{"compound": "Ga2Mn2Se5", "space_group": "P-3m1, No. 164", "system": "2D sheet, 2 layers", "method": "rVV10", "remark": "not the ground state; doubtful", "spin polarization around the Fermi energy [%]": -0.81}
{"compound": "PdCo4Ti5", "space_group": "P4/mmm, No. 123", "system": "neutral Co vacancy (site 1 of 2), 40-atom cell", "method": "PBEsol", "spin polarization around the Fermi energy [%]": 6.84, "maximum atom-resolved spin moment [Bohr magnetons]": 0.772}
{"compound": "Fe6NiGaN2", "space_group": "Fm-3m", "system": "neutral Ni-on-Ga antisite, 40-atom cell", "method": "SOGGA", "remark": "doubtful: the result may owe much to the strain of another method's geometry", "spin polarization around the Fermi energy [%]": -44.04, "net μ_spin per cell [Bohr magnetons]": 54.2, "maximum atom-resolved spin moment [Bohr magnetons]": 2.209}
{"compound": "L12 Pd3Mn", "system": "neutral Pd-on-Mn antisite defect, 32-atom cell", "method": "MVS", "remark": "doubtful", "spin polarization around the Fermi energy [%]": -27.39, "net μ_spin per cell [Bohr magnetons]": 37.03}
{"compound": "CrCuBaAs2 (100)", "space_group": "I-4m2, No. 119", "system": "6.1 Å film", "method": "HSE06", "remark": "doubtful: the cells may differ in a second way, such as a distortion that only some of them made, so their differences needn't come from the stated change", "spin polarization around the Fermi energy [%]": 58.19}
{"compound": "HfIrCoIn", "space_group": "F-43m", "system": "(110) surface, 4.5 Å film", "method": "HSEsol", "spin polarization around the Fermi energy [%]": -4.24, "maximum atom-resolved spin moment [Bohr magnetons]": 1.645}
{"compound": "Al3Fe4Ta (110)", "space_group": "P4/mmm, No. 123", "system": "4.1 Å film", "method": "HSE06", "remark": "doubtful", "spin polarization around the Fermi energy [%]": 13.95}
{"compound": "InNi2CoSb", "space_group": "P-6m2, No. 187", "system": "Sn-for-In substitution, 1 in 6", "method": "r2SCAN", "spin polarization around the Fermi energy [%]": -20.36, "maximum atom-resolved spin moment [Bohr magnetons]": 0.627}